With PBE0-D4//rev-vdW-DF2, we obtain for bulk solid Mo(C₅H₅)(CO)₃H (crystalline molecular solid, P21/c symmetry, primitive-cell Z = 4) (remark: the same calculation in rev-vdW-DF2 missed its lab check on differences between like compounds; melting and decomposition are ignored; this method overstates metal-organics' vapor pressures, on average over tenfold) a log10 of the vapor pressure in Pa at 0 °C of 0.9, a log10 of the vapor pressure in Pa at 25 °C of 2.1, a log10 of the vapor pressure in Pa at 50 °C of 3.1, a log10 of the vapor pressure in Pa at 100 °C of 4.8 and a T_sub at a vapor pressure of 1 Torr of 298 K.
With r2SCAN-D4//rev-vdW-DF2, we obtain for solid Al(C2H6Te)Br3 (C2H6Te has SMILES C[Te]C) (molecular crystal, space group Pbcm, 4 formula units per primitive cell) (remark: the same calculation in rev-vdW-DF2 missed its lab check on differences between like compounds; melting and decomposition are ignored; this method overstates metal-organics' vapor pressures, on average over tenfold) a log10 of the vapor pressure in Pa at 25 °C of 0.1, a log10 of the vapor pressure in Pa at 75 °C of 2.4, a log10 of the vapor pressure in Pa at 125 °C of 4.1, a log10 of the vapor pressure in Pa at 175 °C of 5.4 and a T_sub at a vapor pressure of 1 Torr of 342 K.
Calculations on bulk solid Re₂(CO)₁₀ (crystalline molecular solid, C2/c symmetry, primitive-cell Z = 2) with rev-vdW-DF2 (remark: this method missed its lab check on differences between like compounds; melting and decomposition are ignored; this method overstates metal-organics' vapor pressures, on average over tenfold; this functional's sublimation energies depend on the pseudopotentials) yield a log10 of the vapor pressure in Pa at -25 °C of -1.2, a log10 of the vapor pressure in Pa at 25 °C of 1.9, a log10 of the vapor pressure in Pa at 75 °C of 4.0 and a T_sub at a vapor pressure of 1 Torr of 303 K.
Calculations on solid Si4O4Cl8 (SMILES Cl[Si]1(Cl)O[Si](Cl)(Cl)O[Si](Cl)(Cl)O[Si](Cl)(Cl)O1) (molecular solid, space group: P1̄, formula units per primitive cell: 1) with PBE0-D4//rev-vdW-DF2 (remark: the same calculation in rev-vdW-DF2 missed its lab check on differences between like compounds; melting and decomposition are ignored; a very soft mode may overstate the entropy and pressure) yield a log10 of the vapor pressure in Pa at 25 °C of -3.1, a log10 of the vapor pressure in Pa at 75 °C of -0.1, a log10 of the vapor pressure in Pa at 125 °C of 2.2 and a T_sub at a vapor pressure of 1 Torr of 397 K.
With r2SCAN+rVV10//rev-vdW-DF2, we obtain for solid Zn(C9H16NO2)2 (C9H16NO2 has SMILES COCCCN=C(C)C=C(C)[O-]) (crystalline molecular solid, P2/c symmetry, primitive-cell Z = 2) (remark: the same calculation in rev-vdW-DF2 missed its lab check on differences between like compounds; melting and decomposition are ignored; a very soft mode may overstate the entropy and pressure) a log10 of the vapor pressure in Pa at 25 °C of -9.5, a log10 of the vapor pressure in Pa at 125 °C of -1.7, a log10 of the vapor pressure in Pa at 175 °C of 0.9, a log10 of the vapor pressure in Pa at 225 °C of 3.0 and a T_sub at a vapor pressure of 1 Torr of 476 K.
With rev-vdW-DF2, we obtain for solid Ga(iPr-amd)3 (molecular crystal, space group R3, 1 formula unit per primitive cell, hypothetical packing copied from the In analogue, an ordered model of a disordered crystal) (remark: this method missed its lab check on differences between like compounds; melting and decomposition are ignored; this method overstates metal-organics' vapor pressures, on average over tenfold; this functional's sublimation energies depend on the pseudopotentials) a log10 of the vapor pressure in Pa at 25 °C of -6.2, a log10 of the vapor pressure in Pa at 125 °C of 0.1, a log10 of the vapor pressure in Pa at 175 °C of 2.1, a log10 of the vapor pressure in Pa at 225 °C of 3.7 and a T_sub at a vapor pressure of 1 Torr of 449 K.
Calculations on bulk solid Re(C₅H₅)(CO)₃ (molecular crystal, SG P21/c, 4 f.u./primitive cell, hypothetical packing modeled on the Mn analog) with PBE0-D4//rev-vdW-DF2 (remark: the same calculation in rev-vdW-DF2 missed its lab check on differences between like compounds; melting and decomposition are ignored; this method overstates metal-organics' vapor pressures, on average over tenfold; a very soft mode may overstate the entropy and pressure) yield a log10 of the vapor pressure in Pa at 25 °C of 0.9, a log10 of the vapor pressure in Pa at 75 °C of 3.0, a log10 of the vapor pressure in Pa at 125 °C of 4.5 and a T_sub at a vapor pressure of 1 Torr of 326 K.
With r2SCAN-D4//rev-vdW-DF2, we obtain for solid Nb2I10 (molecular crystal, space group P-1, 1 formula unit per primitive cell) (remark: the same calculation in rev-vdW-DF2 missed its lab check on differences between like compounds; melting and decomposition are ignored; the crystal's vibrations may need more k-points) a log10 of the vapor pressure in Pa at 25 °C of -2.0, a log10 of the vapor pressure in Pa at 225 °C of 4.9, a log10 of the vapor pressure in Pa at 275 °C of 5.8, a log10 of the vapor pressure in Pa at 325 °C of 6.6 and a T_sub at a vapor pressure of 1 Torr of 391 K.